{"formula": "HfZnSi2", "sg": "P4/nmm", "xc": "a learned potential, harmonic, on a structure that the potential relaxed and DFT didn't", "lowest optical phonon at Γ (negative if imaginary) by a learned potential [cm⁻¹]": 93, "highest phonon at Γ without the LO shift by a learned potential [cm⁻¹]": 343, "lowest phonon among the waves that double the cell (negative if imaginary) by a learned potential [cm⁻¹]": 57, "most imaginary phonon (negative, or 0 if there is none) by a learned potential [cm⁻¹]": 0, "top of the phonon spectrum by a learned potential [cm⁻¹]": 366, "mean phonon frequency by a learned potential [cm⁻¹]": 212}